Simulation summary

* hydroxylated h-La2O3(0001) with 10.0 OH nm⁻², F atom (bonded to Mo, and to La of the surface; accepting 2 H bonds from O) of intact adsorbed MoF6, coverage = 0.83/nm2: PBEsol ΔSCF on r2SCAN+rVV10 geometries (remark: its lab check passed, but had no case like this; one of several forms of this termination; the surface is metastable, as it has a lower form; a bond of the surface opens; a little less sure, as it converged slowly) core-level F 1s binding energy (from the vacuum level of the adsorbate-free surface, calibrated to one measured line) 688.32 eV
* pristine tungsten (110) substrate, N atom (in C4H12N2Ti; bonded to 2 C and Ti) of the adsorbed product of the step Ti(NMe2)3* → Ti(NMe2)2* + NMe2* (earlier: Ti(NMe2)4 dissociates at its bond to NMe2), coverage = 0.88/nm2: PBEsol ΔSCF on r2SCAN+rVV10 geometries (remark: not checked against measurements; the product may have lower forms; the hole is probably overscreened in this small cell) core-level N 1s binding-energy shift (relative to N bonded to 2 C and Ti in gaseous Ti(NMe2)4, after adding the adsorbate-free surface's work function) -0.15 eV
* CH2CHCH2O* dissociation to CH2CHCH2* + O* at the (111) surface of nickel: harmonic transition-state theory on RPBE//rev-vdW-DF2 log10 of the forward rate constant in s⁻¹ (200 °C) 8.3, log10 of the forward rate constant in s⁻¹ (300 °C) 9.1, log10 of the forward rate constant in s⁻¹ (400 °C) 9.8, log10 of the backward rate constant in s⁻¹ (300 °C, per site at unit coverages) 3.5
* substitutional Ge_(1−x)Mg_x (Fd-3m, x = 3.12%, [Mg] = 1.4×10²¹ cm⁻³), periodic neutral impurities, r2SCAN lattice of the undoped host, spin-orbit coupling neglected, conduction band minimum taken at the L point: DFT-r2SCAN (remark: the same calculation in HSE06 missed its lab check; the band edge that is followed isn't the host's outermost in this method) calculated change in the band gap on doping (between the host-like band edges) -0.179 eV
* O-vacancy defect in low-density a-InGaZnO4 (5.24 g cm⁻³), 168-atom supercell, sample 1: DD-PBE0 + transition-state theory with r2SCAN prefactors (remark: a learned potential made the glass; not checked against measurements; corrected for the glass's own relaxation) log10 of the diffusivity's Arrhenius prefactor in cm²/s (charge +2, 100 to 400 °C) -1.8
* gaseous Ti(CH3)3Cp: ωB97X-D3(BJ) dipole moment 1.09 D
* amorphous In-Ga-Zn-O (In:Ga:Zn = 4:1:1), O atom (of a hydroxyl; neighbours In at 2.16 Å (which has 6 O), In at 2.32 Å (6 O), In at 2.48 Å (6 O); H at 0.983 Å; 0.98 Å from the defect) at interstitial H (charge -1; as a hydroxyl; nearest metals In at 2.5 Å, In at 2.5 Å, Zn at 2.5 Å, In at 2.8 Å and In at 3.0 Å): DFT-r2SCAN (remark: not checked against measurements; a learned potential made the glass; metals trap two of the electrons, and in HSE06 such forms are almost never as stable as charge +1; includes a lasting rearrangement of the glass; without the cell's charged background, about 0.2 eV higher per unit of positive charge; with the core hole its sign may differ) initial-state O 1s binding-energy shift (relative to its element's mean in the defect-free film) 0.65 eV, initial-state O 1s binding-energy shift (relative to the same atom without the defect) 1.32 eV
* freestanding (001)-oriented rutile SnO2 (P42/mnm) film 10 cation layers thick, surface loading of 1 HF for every 23 Å² of each face: r2SCAN+rVV10 (remark: not checked against measurements; sensitive to the arrangement of H) mean cation Bader charge in cation layer 1 (counted from the face with the higher vacuum level) 2.56 e, mean cation Bader charge in cation layer 2 (counted from the face with the higher vacuum level) 2.60 e, mean cation Bader charge in cation layer 3 (counted from the face with the higher vacuum level) 2.60 e, mean cation Bader charge in cation layer 4 (counted from the face with the higher vacuum level) 2.60 e, mean cation Bader charge in cation layer 5 (counted from the face with the higher vacuum level) 2.60 e, mean cation Bader charge in cation layer 6 (counted from the face with the higher vacuum level) 2.60 e
* the aqueous cleavage of the W-O bond of WO2(OH)-OWO2OH (a cluster model of WO3) by HBr, 3 further explicit waters, etchant at 1 mol/L, its parts already together, an alternative to the lowest path found, a path on which the metal first binds the new group: ωB97M-V/SMD//B3LYP-D4 (remark: this method missed its lab check; the metal has fewer neighbors than in many solids, so may react far more easily than its film; the metal may hold too few waters; ωB97M-V's barriers on metals are below measured ones; forms with a further bridge, which can be much lower, were left out) Gibbs energy barrier at 25 °C (largest rise from the reactants or any minimum reached first) 60.4 kJ/mol
* rutile-type TiO2 with 1 substitutional In on the Ti sublattice and 1 interstitial H per 16-formula-unit cell, lowest-energy arrangement identified, unstressed, P1, a ≤ b in the ideal rutile setting, single-domain constant-strain response at 0 K: DFT (LDA) (remark: the same calculation in r2SCAN+rVV10 missed its lab check; the rutile cell can't hold a distortion that may lower it; the cell is polar, so this may be a frozen ferroelectric's response; undoped rutile TiO2 comes out much too soft) lowest principal static permittivity 120, middle principal static permittivity 142, highest principal static permittivity 251
* hexagonal vanadium disilicide (VSi2) (P6_222), B bound to the Si vacancy, 5 Si and 5 V around B, counting Si vacancy formation relative to pure Si, B chemical potential set by its α-rhombohedral phase: DFT-r2SCAN (remark: not checked against measurements) solution energy (without zero-point energy) 1.30 eV
* initially bare rutile GeO2(110), after replacing 5.6 O per nm² by 2 Br each, removal of one surface atom as GeBr4(g), 1.07 nm² cell: HSE06//r2SCAN+rVV10 (remark: not checked against measurements; a rebuilt layer, which a real surface needn't reach; an upper bound; sensitive to the slab's thickness) removal energy (at the easiest site found, with any ligands taken from the surface) -0.13 eV
* non-crystalline Ga-Zn oxide of metal composition Ga:Zn = 1:1, Ga atom (bonded to 5 O; 3.24 Å from the defect) at an O vacancy (charge 0; the missing O was bonded to 1 Ga and 3 Zn; nearest metals Zn at 1.6 Å, Zn at 1.6 Å, Zn at 1.9 Å, Ga at 2.2 Å and Ga at 3.2 Å): HSE06 on r2SCAN geometries (remark: such values missed their lab check; a learned potential made the glass) quadrupole coupling C_Q of ⁷¹Ga -24.5 MHz
* diffusion of the N vacancy along the Σ3 (112)[1-10] symmetric tilt grain boundary in rock-salt TiN: RPBE (remark: not checked against measurements) migration barrier (along [1-10]) 2.05 eV, migration barrier (along [11-1]) 3.39 eV, migration barrier in the easiest direction minus the bulk's -1.28 eV, migration barrier in the easiest direction minus the bulk's, plus the segregation energy -1.63 eV
* 4H-carborundum (P6_3mc), complex formed by interstitial hydrogen and a boron substitutional on carbon, quasi-cubic C site, spin moment 1 μB in charge state -1 and 0 μB in charge state -2: DD-r2SCAN (remark: one charge is never the lowest (negative U); the pair isn't bound at some charges; other motions may carry the capture; the carrier moves to other atoms on the way, and a lower barrier may exist; one vibration describes it poorly; from an extrapolated curve; such barriers missed their lab check, and real ones can be far lower) Marcus capture barrier (hole capture at charge -2) 0.19 eV
* amorphous Ga2O3, O atom (bonded to 3 Ga; 3.45 Å from the defect) at an O vacancy holding two H (charge +2; as one H on metal and a hydroxyl; the missing O was bonded to 3 Ga; nearest metals Ga at 1.9 Å, Ga at 2.3 Å, Ga at 2.5 Å, Ga at 2.7 Å and Ga at 2.9 Å): DFT-r2SCAN (remark: such values missed their lab check; a learned potential made the glass) quadrupole coupling C_Q of ¹⁷O 5.21 MHz, field-gradient asymmetry η 0.20
* SnSSe/SnS2 heterobilayer (SnSSe on top, ordered S-Sn-Se from the bottom) under interlayer sliding from AbC AbC to AbC BcA stacking, registry given bottom first, anions in caps, strained to a shared lattice constant a: r2SCAN+rVV10 (remark: not checked against measurements) lattice constant 3.694 Å, biaxial strain of the SnS2 layer 1.07 %, biaxial strain of the SnSSe (S-Sn-Se from the bottom) layer -1.12 %, magnitude of the electrostatic potential step across a lone SnSSe layer on this lattice 0.303 V, change in the electrostatic potential step (vacuum above minus below) -0.1 mV, switchable 2D polarization (half the magnitude of the change in the vertical dipole per area) 0.000 pC/m
* monoclinic (P21/c) ZrO2 with Mg on 6.25% of the cation sites and compensating vacancies on 3.12% of the O sites, clamped to the polar phase's (111) plane at +2% biaxial strain, in its own lowest orientation, one quasi-random Zr30Mg2O62 cell: r2SCAN+rVV10 (remark: not checked against measurements) calculated band gap (counting any defect levels) 4.04 eV
* α-cristobalite SiO2(101) with 4.9 single silanols per nm², band of the O-H stretch of OH bonded to Al (2 modes per cell) at the reacting site before the step Al-O-H* + HfCl4 → Al-O-HfCl3* + HCl (earlier: AlMe3 monomer binds at O-H and loses Me as CH4, then H2O replaces the grafted group's Me with OH, releasing CH4 (twice)), 1.6 nm² cell: rev-vdW-DF2 (remark: such values missed their lab check in r2SCAN+rVV10) harmonic wavenumber (intensity-weighted mean) 3761 cm-1
* amorphous HfO2 initially with 6.7 OH per nm², after 1.7 per nm² of the OH were replaced with Cl, recoil ejection of HfCl from the surface, E_kick = 13.71 eV away from the surface along its normal, on HfCl as a whole incl. bridging ligands, single run, 6 Hf-O and 1 Cl-Hf anchoring bonds, Hf 3.57 Å below the topmost atom, 1.19 nm² cell, 0 K, fragment tracked as kicked atoms with attached ligands, dissociated ones removed: r2SCAN molecular dynamics (remark: may be off, as the trajectory didn't conserve energy well; a learned potential made the glass) rise of the departing fragment (at 190.18 fs) 3.51 Å, rise of the departing fragment (at 238.18 fs) 4.01 Å, rise of the departing fragment (at 293.65 fs) 4.51 Å, rise of the departing fragment (at 350.63 fs) 5.00 Å, rise of the departing fragment (at 409.58 fs) 5.51 Å
* the first transition state in the aqueous cleavage of the Si-N bond of Si(OPO(OH)2)(OH)2-NHSiH3 (a cluster model of nitride in phosphoric acid) by two HF, 3 further explicit waters, etchant at 1 mol/L, its parts already together, associative path; at this point: Si-F forms: B3LYP-D4/C-PCM Si-N distance (bond to the leaving group) 1.703 Å, magnitude of the imaginary frequency 140 cm-1, Si-F distance (forming bond) 2.118 Å, angle between the forming bond and the bond to the leaving group 84 degrees
* layered hexagonal (held flat) GaN with Li on 4.17% of the cation sites and Hf on 8.33% of the cation sites, stress-free, one quasi-random Ga42Hf4Li2N48 cell: r2SCAN+rVV10 (remark: the same calculation in HSE06 missed its lab check) calculated band gap (counting any defect levels) 1.66 eV
* w-aluminium nitride, complex formed by a lithium substitutional on aluminum and a carbon substitutional on nitrogen, charge -2, spin 1/2, about C3v symmetry, nucleus: Al with 4 N at 1.90 to 1.94 Å, 2.8 Å from the atom with the most spin: PBEsol on HSE06 geometries quadrupole coupling eQVzz/h of ²⁷Al 5.03 MHz, net spin on the atom (in its Voronoi cell) 0.013 electrons
* alpha-aluminum(III) oxide (R-3c), mercury substitutional on aluminum, charge 0, spin 1/2, about C1 symmetry, nucleus: O with 3 Al at 1.87 to 2.02 Å and 1 Hg at 2.20 Å, with the most spin: DFT-HSE06 net p spin on the atom (in its PAW sphere) 0.219 electrons
* Si-Si bond cleavage in SiH2(SiH3)-SiH3 (a cluster model of silicon) by OH⁻ in aqueous solution, cluster-continuum, 1 added explicit waters, etchant at 1 M, addition–elimination via an adduct: DLPNO-CCSD(T)/CBS//B3LYP-D4 plus ωB97M-V/SMD solvation (remark: this method missed its lab check; the vibrations don't confirm a saddle; with so few waters the barrier may be far off) Gibbs energy barrier at 25 °C (largest rise from the reactants or any minimum reached first) 38.5 kJ/mol, log10 of the Eyring rate per bond in s⁻¹ (25 °C, 1 mol/L of etchant) 6.0
* Pt(CH2CHCH2)2 on Pt(111): optB88-vdW//rev-vdW-DF2 (remark: the same calculation in rev-vdW-DF2 missed its lab check) adsorption energy (negative if bound) -3.29 eV, formation energy (against Pt(s), CH4(g) and H2(g)) 4.27 eV
* cubic aluminum monophosphide (AlP) (F-43m), (1 1 1) slab, 19.0 Å thick slab, stepped cut, 7.74 × 7.74 Å surface cell, γ = 60°, Al atom 2.46 Å below the topmost atom on one of the two faces: DFT-r2SCAN (remark: may depend on the slab's thickness) Bader charge 2.12 e, shortest Al-P distance 2.372 Å
* tetragonal niobium trialuminide (NbAl3) (I4/mmm), vacancy-mediated germanium diffusion, substituting for Al, as a complex with a vacant Al site: DFT-r2SCAN Bader charge of Ge (at the transition state) -1.24 e, magnetic moment of Ge (at the transition state) 0 μB, relaxation volume (at the transition state) -2.2 Å³, shortest Ge-Al distance (at the transition state) 2.71 Å, shortest Ge-Nb distance (at the transition state) 2.80 Å
* one H substituting for O in amorphous In-Sn-Zn oxide (In:Sn:Zn = 4:1:1), mean of the values at the individual sites: DD-PBE0 (remark: a learned potential made the glass; not checked against measurements; leaves out levels buried in the valence band, so may be too shallow; some of its traps are shallow in r2SCAN, and may ionise in a larger cell) filled Kohn-Sham defect level relative to the conduction band minimum (charge -1) -1.14 eV
* cubic yttrium sesquioxide (Ia-3), complex formed by a zirconium substitutional on yttrium and a fluorine substitutional on oxygen, charge +1, spin 1/2, on the Y site with 6 O at a mean 2.28 Å, about C1 symmetry, nucleus: O with 4 Y at 2.24 to 2.31 Å, 4.19 Å from the atom with the most spin: PBEsol on HSE06 geometries isotropic ¹⁷O hyperfine coupling a -8.04 MHz, axial ¹⁷O hyperfine coupling b (A∥ = a + 2b) -2.70 MHz, quadrupole coupling eQVzz/h of ¹⁷O -0.81 MHz, net spin on the atom (in its Voronoi cell) 0.046 electrons
* dimerized (100) surface of Si0.5Ge0.5 with (2×1) periodicity and one hydrogen atom adsorbed on each dimer atom, C atom (in C12H15Ru; bonded to H, 2 C and Ru; one of 7 alike) of reacted (benzene)(1,3-cyclohexadiene)ruthenium (turned into C12H15Ru (with H from the slab, on Si)), coverage = 0.82/nm2: HSE06 ΔSCF on r2SCAN+rVV10 geometries (remark: not checked against measurements; one random arrangement of the alloy; other products may be lower) core-level C 1s binding-energy shift (relative to C bonded to H, 2 C and Ru in gaseous Ru(C6H6)(chd), a weighted mean over 10 such atoms) -0.46 eV
* a shorted capacitor of polar (Pca21) HfO2 (001) between Si-ended WSi2(001) electrodes, 8 cation planes thick, tetragonal WSi2 strained to fit the film, abrupt single-domain model, polarization counted from cubic fluorite, polarized from bottom to top, with one O moved from the film's outermost layer into the electrode at the top interface, one per 52 Å², neutral cell: r2SCAN+rVV10 (remark: not checked against measurements) number of electrons that the defect gives the bottom electrode's own atoms (Bader) 0.13, number of electrons that the defect gives the top electrode's own atoms (Bader) -1.15, Bader charge of the moved O -1.60 e, depth of the moved O past the electrode's first metal plane 2.13 Å